First-principles data

formula & space group & system & functional & remark & result \\
\hline
Ta3W2Ru & P4/mmm, #123 & Mn incorporated on the W sublattice (Mn_W), 1 in 8 & HSE06 & - & D(E) averaged from about 0.4 eV below to about 0.4 eV above E_F 0.372 states/eV per atom \\
Lu2AlGaC2 & Pm, #6 & - & HSE06 & - & D(E) averaged from about 0.4 eV below to about 0.4 eV above E_F 0.086 states/eV per atom; E_mix (ref. LuAlC and LuGaC, both Cmcm) -4.726 meV atom⁻¹ \\
NbAu2 & Cmcm, #63 & Li incorporated on the Au sublattice (Li_Au), 1 in 24 & r²SCAN+SOC & - & D(E) averaged from about 0.4 eV below to about 0.4 eV above E_F 0.556 states/eV per atom \\
La3Pd4Zn4 & C2/m, #12 & Pt incorporated on the Pd sublattice (Pt_Pd) (next to 3 La and 6 Zn), 1 in 12 & PBEsol & - & D(E) averaged from about 0.4 eV below to about 0.4 eV above E_F 0.546 states/eV per atom \\
Hf3Si2 & P4/mbm & Cu substituting for Hf (6-fold site), 1 in 18 & rev-vdW-DF2 & - & D(E) averaged from about 0.4 eV below to about 0.4 eV above E_F 0.590 states/eV per atom \\
Fe2PtAl3 & P4/mmm & - & MN15-L & - & D(E) averaged from about 0.4 eV below to about 0.4 eV above E_F 0.671 states/eV per atom; spin polarisation near the Fermi level -57.37 %; maximum local spin moment 2.273 μB \\
Zr2Sn & I4/mmm, #139 & - & HSE06 & doubtful: the average over energy may be far from the value at the Fermi level itself, and can even change the other way & D(E) averaged from about 0.4 eV below to about 0.4 eV above E_F 0.432 states/eV per atom \\
Ag7Sn & Fm-3m, #225 & - & r²SCAN+rVV10+SOC & doubtful & D(E) averaged from about 0.4 eV below to about 0.4 eV above E_F 0.269 states/eV per atom \\
ZrTiNi2Ge4 & P4mm, #99 & - & r²SCAN+rVV10 & - & D(E) averaged from about 0.4 eV below to about 0.4 eV above E_F 0.649 states/eV per atom \\
MoRhP & Pnma & - & r2SCAN & - & D(E) averaged from about 0.4 eV below to about 0.4 eV above E_F 0.428 states/eV per atom \\
SrHfZr2N4 & R3m & - & PBEsol & - & D(E) averaged from about 0.4 eV below to about 0.4 eV above E_F 0.239 states/eV per atom \\
TiNb3 & Fm-3m & Sc substituting for Ti, 1 in 8 & HSE06 & - & D(E) averaged from about 0.4 eV below to about 0.4 eV above E_F 1.315 states/eV per atom \\
W2MoAl8 & C2/m, #12 & In incorporated on the Al sublattice (In_Al) (next to 7 Al and 5 W), 1 in 24 & optPBE-vdW & doubtful: the average over energy may be far from the value at the Fermi level itself, and can even change the other way & D(E) averaged from about 0.4 eV below to about 0.4 eV above E_F 0.216 states/eV per atom \\
PtPd3Ge2Si2 & P4mm, #99 & - & vdW-DF-C09 & - & D(E) averaged from about 0.4 eV below to about 0.4 eV above E_F 0.276 states/eV per atom \\
Ta2W2S3Se5 & Pm, #6 & neutral Se self-interstitial (Se_i), 24-atom cell & TM & doubtful: the cells may differ in a second way, such as a distortion that only some of them made, so their differences needn't come from the stated change & D(E) averaged from about 0.4 eV below to about 0.4 eV above E_F 0.322 states/eV per atom \\
LuFe2 & P6_3/mmc, #194 & Ti incorporated on the Lu sublattice (Ti_Lu), 25% Ti & PBEsol & doubtful & D(E) averaged from about 0.4 eV below to about 0.4 eV above E_F 0.964 states/eV per atom; spin polarisation near the Fermi level 0.34 %; total spin moment per cell 10.64 μB; maximum local spin moment 1.650 μB \\
TaNi6Cu5 & P2/m & - & HSE06 & - & D(E) averaged from about 0.4 eV below to about 0.4 eV above E_F 0.320 states/eV per atom \\
Mg2In9Bi & P4/mmm, #123 & Cd incorporated on the Mg sublattice (Cd_Mg), 1 in 4 & vdW-DF2 & - & D(E) averaged from about 0.4 eV below to about 0.4 eV above E_F 0.429 states/eV per atom \\
Sc6In2N & Fm-3m, #225 & neutral N-site vacancy (V_N), 36-atom cell & optPBE-vdW & - & D(E) averaged from about 0.4 eV below to about 0.4 eV above E_F 0.999 states/eV per atom \\
MgVGe & P4/nmm, #129 & neutral vanadium-site vacancy (v_V), 24-atom cell & HSE06 & - & D(E) averaged from about 0.4 eV below to about 0.4 eV above E_F 0.439 states/eV per atom \\
MgBi2 & C2/m & neutral Bi vacancy (12-fold site), 36-atom cell & r2SCAN & doubtful: the cells may differ in a second way, such as a distortion that only some of them made, so their differences needn't come from the stated change & D(E) averaged from about 0.4 eV below to about 0.4 eV above E_F 0.368 states/eV per atom \\
SrPd3Si & C2/m, #12 & - & r2SCAN & - & D(E) averaged from about 0.4 eV below to about 0.4 eV above E_F 0.381 states/eV per atom \\
Hf2Ta3V2C7 & R3m, #160 & P incorporated on the C sublattice (P_C) (site 3 of 7), 4.76% P & r2SCAN & - & D(E) averaged from about 0.4 eV below to about 0.4 eV above E_F 0.315 states/eV per atom \\
Nb4MoNi & P4/mmm, #123 & - & SOGGA & - & D(E) averaged from about 0.4 eV below to about 0.4 eV above E_F 0.984 states/eV per atom \\